Q: What does GGA-PBEsol give for Cd2STe in Cm?
A: The mean distance between the cadmium site and the 6 closest atoms is 2.903 Å.

Task: estimate the HSE result for SrCd2PbTeSe3 in Pm.
Answer: mean distance between the cadmium site and the 6 closest atoms 3.237 Å

Task: estimate the r²SCAN result for Cd2C3 in C2/m.
Answer: mean distance between the cadmium site and the 6 closest atoms 2.522 Å